1. Na7Al(CO3)2(HCO3)2F4 (P-1): r2SCAN (remark: without LO-TO splitting) highest zone-center phonon 2653 cm-1
2. Mn2FeF6 (P42/mnm): r2SCAN+U (remark: without LO-TO splitting) highest zone-center phonon 484 cm-1
3. orthorhombic Cs2MoS4 (Pnma): r2SCAN+rVV10 (remark: without LO-TO splitting) highest zone-center phonon 509 cm-1
4. Bi2Ir2O7 (Fd-3m): r2SCAN (remark: has imaginary modes; without LO-TO splitting) highest zone-center phonon 654 cm-1
5. monoclinic K3BP2 (C2/c): r2SCAN+rVV10 (remark: without LO-TO splitting) highest zone-center phonon 1140 cm-1
6. monoclinic Li4PbSnO6 (C2): r2SCAN (remark: without LO-TO splitting) highest zone-center phonon 572 cm-1
7. hexagonal KLiBeF4 (P63): r2SCAN (remark: without LO-TO splitting) highest zone-center phonon 874 cm-1
8. triclinic Li6Pb2O7 (P-1): r2SCAN (remark: without LO-TO splitting) highest zone-center phonon 606 cm-1
9. rhombohedral ZnTeF6 (R-3): r2SCAN (remark: without LO-TO splitting) highest zone-center phonon 560 cm-1
10. rhombohedral Mn2CrVSe6 (R3): r2SCAN (remark: without LO-TO splitting) highest zone-center phonon 240 cm-1
11. trigonal Dy2O2S (P-3m1): r2SCAN (remark: without LO-TO splitting) highest zone-center phonon 475 cm-1
12. orthorhombic NaCdSb (Pnma): r2SCAN+rVV10 (remark: without LO-TO splitting) highest zone-center phonon 165 cm-1